Calculated properties

With r²SCAN+SOC, we obtain for cubic intermetallic TaTcIrAl (space group No. 216) (remark: doubtful: it includes the strain energy of another functional's geometry) a ΔH_f of -0.83 eV/atom. Calculations on Ga substituting for In in Ti5In2 (space group C2/m) (1 in 8) with DFT (r2SCAN) yield an average DOS within approximately ±0.4 eV of the Fermi level of 1.011 states/eV per atom. With r²SCAN+D3(BJ), we obtain for monoclinic TiMoSe₂Te₂ (space group No. 12) a cell volume per atom of 23.7 Å³/atom. With DFT (PBEsol), we obtain for the neutral N vacancy (V_{N}) (site 5 of 5) in trigonal Hf₃Zr₃CN₅ (space group No. 156) (36-atom cell) an average DOS within approximately ±0.4 eV of the Fermi level of 0.269 states/eV per atom. With r²SCAN-L, we obtain for tetragonal Pd₈Te (palladium telluride) (space group No. 139) (remark: doubtful: it includes the strain energy of another functional's geometry) a ΔH_f of -0.11 eV/atom. Calculations on a Zn atom occupying an Al lattice site (Zn_{Al}) in tetragonal intermetallic Sr₃Pt₄Al₄ (space group No. 121) (1 in 12) with hybrid DFT (HSE06) yield an average DOS within approximately ±0.4 eV of the Fermi level of 0.360 states/eV per atom. Calculations on a Cl atom occupying a Te lattice site (Cl_{Te}) (site 4 of 4) in triclinic Pb₇SSe₂Te₄ (space group No. 1) (1 in 8) with SG4 (remark: doubtful: it includes the strain energy of another functional's geometry) yield an energy of substitution of -0.47 eV. Calculations on the (10-10) surface plane of hexagonal TiNb₂C (titanium niobium carbide) (space group No. 194) (13.3 Å film) with hybrid DFT (HSE06) yield a computed electronic band gap of 0.00 eV.